Computed values

We ran PBEsol on Ni₃PtFe₃Mn in Imm2, orthorhombic (+1% equibiaxial strain in (001)) and found that its average volume per atom is 11.6 Å^3/atom.
When Ti₂N₂S in P-3m1, trigonal is calculated with PBEsol, the average volume per atom is 11.8 Å^3/atom.